Crystal; Symmetry; System; Functional; Remark; γ_surf [J/m²]
Ni2SrGe2; #139; (101) facet, thickness t = 11.5 Å; r2SCAN+rVV10; -; 1.29
Al4GaN5; #87; (110) facet, thickness t = 13.7 Å; PBEsol; -; 2.31
Pd8SbP2; C2/m; (100) surface, 3.5 Å film; PBEsol; -; 1.51
Ag8Rh; #139; (001) facet, thickness t = 8.1 Å; PBEsol; -; 1.26
B19 TiAu; Pmma; (100) surface, 9.2 Å film; HSE12s; doubtful: it includes the strain energy of another functional's geometry; 1.54
Ti2HfC3; #139; (100) facet, thickness t = 9.4 Å; r2SCAN+SOC; doubtful: it includes the strain energy of another functional's geometry; 3.65
CoNb; #62; (010) facet, thickness t = 7.9 Å; r2SCAN; -; 2.71
AlIrO4; #65; (100) facet, thickness t = 12.4 Å; MACE-MPA-0 (machine-learned potential); -; 1.59
TaNiGe; Pnma; (010) surface, 3.7 Å film; PBEsol; -; 2.19
HgSbAs; #160; (11-20) facet, thickness t = 9.7 Å; PBEsol; -; 0.32
W6NbTa5; #71; (001) facet, thickness t = 20.4 Å; PET-MAD-S 1.6 (machine-learned potential); -; 3.03
GaZnNb; #129; (100) facet, thickness t = 9.2 Å; PBEsol; -; 2.16
Al2Cu2Ca; #139; (100) facet, thickness t = 8.3 Å; HISS; doubtful: it includes the strain energy of another functional's geometry; 1.05
Hg2SnCs2Te4; #12; (010) facet, thickness t = 9.4 Å; PBEsol; -; 0.24
BaRh2In; R-3m; (11-20) surface, 11.5 Å film; PET-OMat-S (machine-learned potential); -; 0.87
AlCu2Pt; #119; (100) facet, thickness t = 5.6 Å; r2SCAN+SOC; doubtful: it includes the strain energy of another functional's geometry; 1.80